Computed values

| Formula | Case | Functional | Remark | Result |
|---|---|---|---|---|
| amorphous SiO2 surface bearing 4.1 OH groups per nm² | reaction O-H* + Ru(EtCp)2 → O-Ru(EtCp)* + EtCpH (Ru(EtCp)2 = bis(ethylcyclopentadienyl)ruthenium) at a full inhibitor layer of benzoic acid (bound by PhCOOH + OH* → C7H5O2* + H2O; 3.4 per nm²), less one molecule per cell,, supercell area 1.45 nm², p_gas = 10 Pa | transition-state theory on r²SCAN+rVV10 | not checked against measurements; one patch of a glass that a learned potential made; the slab has a lower form; with estimated vibrations | Arrhenius activation energy of the reaction from the adsorbed state (250 °C) 3.66 eV; log10 of the rate constant of the reaction from the adsorbed state in s⁻¹ (250 °C) -24.2; log10 of the reverse rate constant in s⁻¹ (250 °C) 7.0; log10 of the reaction probability per collision (250 °C) -31.5 |
| bare Ru(0001) surface | reaction RuO4 → RuO4* (between the inhibitors) at a full inhibitor layer of ethanethiol (bound by EtSH → C2H5S* + ½ H2; 6.3 per nm²), supercell area 1.57 nm², p_gas = 10 Pa | transition-state theory on rev-vdW-DF2//r²SCAN+rVV10 | not checked against measurements; each molecule is taken to wait as the bound ion; from a constrained structure, not a true saddle; the adsorbed precursor is ionized, so this holds only at about one per cell; the inhibitors move aside, over an unknown barrier; the top may be a constrained point on the way into the layer; with estimated vibrations | log10 of the rate constant of the reaction from the adsorbed state in s⁻¹ (250 °C) 1.4 |